- SrPd2H3 (Immm, orthorhombic), no spin: DFT (r2SCAN) density 7.10 g/cm³, cohesive energy 3.29 eV/atom, states at Fermi level 0.113 per eV per atom